{"formula": "(010) β-Ga₂O₃ hydroxylated to 5.8 bridging and 5.8 terminal OH/nm²", "case": "N atom (in C4H12N2Sn; bonded to 2 C and Sn; one of 2 alike) of the adsorbed product of the step O-H* + O-Sn(NMe2)3* → (O)2Sn(NMe2)2* + HNMe2 (earlier: Sn(NMe2)4 binds at O-H and loses NMe2 as HNMe2), adsorption density 0.73 nm⁻²", "xc": "r²SCAN ΔSCF on r²SCAN+rVV10 geometries", "remark": "its lab check passed, but had no case like this; the product may have lower forms", "BE(N 1s) relative to E_vac of the surface prior to adsorption (single-line experimental calibration) [eV]": 402.37}
{"formula": "α-cristobalite SiO2(101) with 4.9 single silanols per nm²", "case": "band of the O-H stretch of hydrogen-bonded OH bonded to Si (one mode per cell) at the reacting site after the step O-HfCl3* + H2O2 → O-HfCl2(OOH)* + HCl (earlier: HfCl4 binds at O-H and loses Cl as HCl), 1.6 nm² cell", "xc": "rev-vdW-DF2", "remark": "not checked against measurements; the product may have lower forms", "absolute IR intensity A per cell (E-field perpendicular to the surface) [km/mol]": 220}
{"formula": "amorphous In-Zn mixed oxide with a molar In-to-Zn ratio of 1:5", "case": "Zn atom (neighbours O at 1.97, 1.98 and 1.99 Å; H at 1.66 Å; nearest metal Zn at 2.80 Å; 1.66 Å from the defect) at interstitial H (charge -1; as H on metal; nearest metals Zn at 1.7 Å, Zn at 1.7 Å, Zn at 2.9 Å, Zn at 3.1 Å and Zn at 3.2 Å)", "xc": "HSE06 on r²SCAN geometries", "remark": "such values missed their lab check; a learned potential made the glass; usually not the lowest form at this charge", "C_Q(⁶⁷Zn) [MHz]": 12.7, "quadrupolar asymmetry": 0.44}
{"formula": "amorphous In-Zn oxide (In:Zn = 1:3)", "case": "Zn atom (with a share of the trapped electrons; neighbours O at 1.94, 2.08 and 2.11 Å; nearest metal Zn at 2.45 Å; 2.38 Å from the defect) at interstitial H (charge -1; as a hydroxyl; nearest metals Zn at 2.4 Å, Zn at 2.4 Å, Zn at 2.7 Å, Zn at 2.8 Å and Zn at 2.9 Å)", "xc": "DFT-r2SCAN", "remark": "not checked against measurements; a learned potential made the glass; it may ionize in a larger cell; metals trap two of the electrons, and in HSE06 such forms are almost never as stable as charge +1; includes a lasting rearrangement of the glass; without the cell's charged background, about 0.2 eV higher per unit of positive charge; with the core hole its sign may differ", "ΔEB(Zn 1s, initial state) with respect to the pristine-film Zn average [eV]": 0.78, "initial-state chemical shift of the Zn 1s XPS binding energy from the same atom's defect-free value [eV]": 0.40}
{"formula": "silicon (Si)", "case": "vacancy–Sb complex (V_Si–Sb_Si), most stable configuration of each charge state", "xc": "DFT-HSE06", "remark": "the spin is unsure", "relaxation volume ΔV_rel of the 0 charge state [Å3]": -8.6, "lowest (most negative or least positive) strain derivative of the formation energy among defect orientations, (001) biaxial tension, q = 0 [meV/%]": 0, "largest (most positive or least negative) strain derivative of the formation energy among defect orientations, (001) biaxial tension, q = 0 [meV/%]": 199, "minimum ∂E_form/∂ε over orientations, uniaxial tension along [110] with lateral relaxation, charge state 0 [meV/%]": -12, "maximum ∂E_form/∂ε over orientations, uniaxial tension along [110] with lateral relaxation, charge state 0 [meV/%]": 185}
{"formula": "zinc-blende ZnSe", "sg": "F-43m", "case": "Se on Zn's site, net spin 0 μB at charge 0 and 1 μB at charge -1", "xc": "DFT-r2SCAN", "remark": "a lower electronic state was found; such values missed their lab check", "relaxation energy in charge state 0, from the equilibrium geometry of charge state -1 [eV]": 0.91}
{"formula": "H_i defect in amorphous Ga-Sn oxide, cation ratio Ga:Sn = 1:1", "case": "site average", "xc": "HISS", "remark": "a learned potential made the glass; not checked against measurements; some of its traps are shallow in r2SCAN, and may ionise in a larger cell", "energy difference at charge -1 (hydroxyl next to two trapped electrons minus hydride) [eV]": -0.96}
{"formula": "surface reaction CH₃NH* → CH₂NH* + H* over θ-CuAl₂(101) (Al/Cu termination)", "xc": "RPBE//rev-vdW-DF2", "activation energy from the adsorbed reactant [eV]": 1.46}